formula & case & method & remark & result \\
\hline
4H-SiC(0001), with one H on each top Si atom & etch step (*C)3SiF + HF(g) → (*C)2SiF2 + *CH (HF breaking the Si-C back bond), 0.98 nm² cell & rev-vdW-DF2//r²SCAN+rVV10 & not checked against measurements; on the hexagonally stacked one of this polytype's two terraces & E$_{ads}$ = E(surface + reactant) − E(surface) − E(reactant) -0.23 eV; product energy relative to the separated reactants 0.89 eV \\
α-cristobalite SiO2(101) with 4.9 single silanols per nm² & etch step (*O)HfF3 + HCl(g) → *OH + HfClF3(g) (HCl breaking the last Hf-O back bond; once the site has reacted with 2 HF; Hf in place of the reacting Si atom; the site also has a dative bond to *OH), 1.63 nm² cell & RPBE//r²SCAN+rVV10 & not checked against measurements; the reference surface relaxed to a lower form & E$_{ads}$ = E(surface + reactant) − E(surface) − E(reactant) 0.31 eV; ΣE(isolated products) − ΣE(isolated reactants) 0.05 eV; ΔE on going from isolated reactants to isolated products at the preferred site among those tested -0.01 eV \\
hydroxylated monoclinic ZrO$_2$(001) surface with a bridging OH density of 7.5 nm⁻² & reaction O-H* + Ti(OiPr)4 → O-Ti(OiPr)3* + iPrOH (first ligand exchange), surface cell area 1.07 nm² & RPBE//r²SCAN+rVV10 & not checked against measurements & adsorption energy before reaction, E(adsorbed) − E(separated) 1.10 eV; energy change on going from the separated reactants to the separated products 0.78 eV; best-site reaction energy including product desorption, from separated reactants to separated products (best of the sites found) 0.13 eV; product-complex energy relative to the separated reactants (products adsorbed, not yet desorbed) 1.26 eV; energy cost of desorbing the gaseous product from the surface -0.48 eV \\
adsorbate-free AlN(10-10) & reaction AlCl3(g) → AlCl2* + Cl* (dissociative adsorption; AlCl2 goes to the N atom and Cl to the Al atom) at two bonded surface atoms (bare Al and bare N), surface cell area 1.23 nm² & r²SCAN+rVV10 & not checked against measurements & adsorption energy before reaction, E(adsorbed) − E(separated) -4.28 eV; reaction energy from separated reactants to product -4.38 eV \\
Si(100)-(2×1), with one H on each dimer atom & etch step (*Si)2(*SiH)SiH + H2O(g) → (*Si)(*SiH)SiH(OH) + *SiH (H2O breaking the Si-Si back bond), 1.18 nm² cell & rev-vdW-DF2//r²SCAN+rVV10 & not checked against measurements & E$_{ads}$ of the reactant prior to reaction (more negative = stronger binding) -0.21 eV; reaction energy relative to the separated reactants -0.01 eV \\
β-Si3N4(0001) with 6.0 NH2 and 6.0 NH per nm² & etch step (*N)2(*NH)Si(NH2) + HF(g) → (*N)2(*NH)SiF + NH3(g) (HF replacing NH2, with a neighbouring group of the surface as the proton's relay), 1.50 nm² cell & ωB97M-V//r²SCAN+rVV10 with a CCSD(T) cluster correction & not checked against measurements & E$_{ads}$ of the reactant prior to reaction (more negative = stronger binding) -0.64 eV; energy change of reaction, separated reactants to products after desorption -0.96 eV; final-state energy before desorption, relative to the separated reactants -1.34 eV; desorption energy of the gaseous reaction product 0.39 eV \\
hydroxylated monoclinic HfO$_2$(001) surface with a bridging OH density of 7.6 nm⁻² & reaction O-Hf(NEtMe)3* + H2O → O-Hf(NEtMe)2(OH)* + HNEtMe (co-reactant's ligand exchange; following O-H* + Hf(NEtMe)4 → O-Hf(NEtMe)3* + HNEtMe; the grafted Hf is bonded to two O and one OH of the surface), surface cell area 1.06 nm² & ωB97M-V//r²SCAN+rVV10 & not checked against measurements & adsorption energy before reaction, E(adsorbed) − E(separated) -0.98 eV; energy change on going from the separated reactants to the separated products -0.40 eV; best-site reaction energy including product desorption, from separated reactants to separated products (best of the sites found) -1.10 eV; product-complex energy relative to the separated reactants (products adsorbed, not yet desorbed) -1.20 eV; energy cost of desorbing the gaseous product from the surface 0.81 eV \\
dimerized Si$_{0.5}$Ge$_{0.5}$(100)-(2×1) with all dimer atoms singly capped by hydrogen & etch step (*Ge)(*GeH)(*Si)Si(OH) + H2O(g) → (*Ge)(*GeH)Si(OH)2 + *SiH (H2O breaking the Si-Si back bond), initial coordination shell of Si: O at 1.66 Å, Si at 2.36 Å, two Ge at 2.40 and 2.47 Å, rupture of the 2.36 Å bond, supercell area 1.22 nm² & r²SCAN+rVV10 & not checked against measurements; one random arrangement of the alloy & E$_{ads}$ = E(surface + reactant) − E(surface) − E(reactant) -0.53 eV; product energy relative to the separated reactants -0.52 eV; net energy change from non-interacting reactants to product at the preferred site among those tested -0.58 eV \\